According to hybrid DFT (HSE06), ordered Mg₀.₅Zn₀.₅Te (I4̄2d) (biaxial ε∥ = -1%, (110) plane) has a calculated smallest direct gap of 2.712 eV, an energy relative to the unstrained cell of 1.431 meV/atom and a mean in-plane stress, positive in tension of -0.732 GPa.

According to rev-vdW-DF2, Li₂GeI₄ (C2/m) has a calculated smallest direct gap of 2.112 eV.

At the hybrid DFT (HSE06) level, RbTlPb₂Cl₆ (R3) (constrained to the KTlPb₂Cl₆ lattice) shows a calculated smallest direct gap of 3.644 eV.

At the DFT (LDA) level, InHCl (I4/mmm) (at 6 GPa) shows a calculated smallest direct gap of 2.329 eV.

According to hybrid DFT (HSE06), gallium(III) oxide (R3m) has a calculated smallest direct gap of 3.780 eV. In experiments on Ga2O3 (β, C2/m), the smallest direct gap is 4.9 eV (ARPES).

According to r²SCAN50, Ag2SiSe3 (P21/c) has a calculated smallest direct gap of 4.409 eV.

According to hybrid DFT (HSE06), Cs₂NaRhCl₆ (Fm3̄m) has a calculated smallest direct gap of 2.895 eV.

According to hybrid DFT (HSE06), ordered In₀.₂₅Ga₀.₂₅Al₀.₅Sb₀.₇₅As₀.₂₅ (Cm) has a calculated smallest direct gap of 1.222 eV.

At the DFT (r2SCAN) level, calcium metagermanate perovskite (Pnma) (+1% [001] uniaxial strain, lateral dimensions fixed) shows a calculated smallest direct gap of 2.811 eV.

At the PBEsol0 level, ordered In₀.₅Al₀.₅P₀.₂₅Sb₀.₇₅ (P4̄m2) shows a calculated smallest direct gap of 1.688 eV.

According to hybrid DFT (HSE06), Al3Ga2As5 (Imm2) has a calculated smallest direct gap of 2.130 eV.

According to hybrid DFT (HSE06), PbCd₂Hg₂Se₅ (I4̄m2) has a calculated smallest direct gap of 0.904 eV.

According to SCAN0, YCuSe₂ (C2/m) has a calculated smallest direct gap of 2.950 eV.

At the hybrid DFT (HSE06) level, ordered PbSe₀.₈Te₀.₂ (R3̄m) (under an applied pressure of 4 GPa) shows a calculated smallest direct gap of 0.604 eV.

At the AM05 level, Sr₃STe₂ (P3̄m1) shows a calculated smallest direct gap of 2.314 eV.

At the B1WC level, ordered Ga₀.₈Al₀.₂P₀.₈Sb₀.₂ (Imm2) (-3% biaxial strain in (001), no Poisson relaxation) shows a calculated smallest direct gap of 1.366 eV.

At the hybrid DFT (HSE06) level, GaAl₂P₃ (I4̄m2) (under an applied pressure of 1 GPa) shows a calculated smallest direct gap of 2.618 eV.

At the DFT (r2SCAN) level, Hf₃Pt₃Ge₂C (I4̄m2) (constrained to the Ti₃Pt₃Ge₂C lattice) shows a calculated smallest direct gap of 0.447 eV.

According to hybrid DFT (HSE06), Pb2Sn2HgSe5 (Cm) has a calculated smallest direct gap of 0.881 eV and a hole mass (harmonic mean over directions) of 0.217 m_e.

At the DFT (PBEsol) level, ordered Mg₀.₂Cd₀.₈S₀.₂Se₀.₈ (Imm2) shows a calculated smallest direct gap of 0.837 eV.

According to hybrid DFT (HSE06), Zn8SeTe7 (P-4m2) has a calculated smallest direct gap of 2.131 eV.

According to DFT (PBEsol), NaBaOH (P4/nmm) has a calculated smallest direct gap of 1.917 eV.

According to hybrid DFT (HSE06), VBiO₅ (C2/c) (+1.5% biaxial strain in (001), no Poisson relaxation) has a calculated smallest direct gap of 2.255 eV.

At the hybrid DFT (HSE06) level, yttrium niobate (P2/c) (+2.4% axial strain in the [100] direction) shows a calculated smallest direct gap of 5.418 eV, an energy relative to the unstrained cell of 5.425 meV/atom and a uniaxial stress, positive in tension of 6.018 GPa. As measured, unstrained YNbO4 (C2/c) has an optical gap of 4.4 eV (luminescence excitation spectrum).